Ir2O2F3(001) surface [C2/c, no. 15], 5.4 Å film; r2SCAN; work function 6.59 eV
LiLuTe2 [R-3m, no. 166]; PBEsol; single-crystal elastic constant C13 20.04 GPa; single-crystal elastic constant C33 58.76 GPa; single-crystal elastic constant C44 20.66 GPa; ν (Hill average) 0.234; longitudinal sound speed in the polycrystalline material 3.179 km/s; transverse sound velocity vt of the polycrystalline aggregate 1.873 km/s
Ca4Y7PbO16 [C2], middle pair; B1WC; computed widest band gap in the vicinity of the Fermi level 2.584 eV; computed ε(lowest unoccupied) − ε(highest occupied) 2.584 eV
Ti5Se4 [I4/m, no. 87], point defect Cl_Se, 1 in 12; r2SCAN+SOC (remark: doubtful: it includes the strain energy of another functional's geometry); substitution energy E_sub 0.74 eV
BaCu3O4 [Cmmm, no. 65], point defect Y_Ba, 1 in 4; HSE06 (remark: doubtful: the moment doesn't fit the electron count, so bands are partly filled on this k-mesh); computed widest band gap in the vicinity of the Fermi level 2.232 eV; computed ε(lowest unoccupied) − ε(highest occupied) 0.000 eV; M_tot per cell 4.75 μB; max. atomic spin moment ms 0.646 μB
Ge3SiC [C2/m, no. 12], point defect P_C, 1 in 6; SOGGA11; density of electronic states g(E) within roughly 0.4 eV on either side of the Fermi level 0.121 states/eV per atom
NbCr2W2 [Cm]; PBEsol; volume 14.3 Å3/atom
BiInSb2Se6 [Cm, no. 8], 2D sheet, 2 layers; rVV10 (remark: doubtful); E_vac − E_VBM 5.51 eV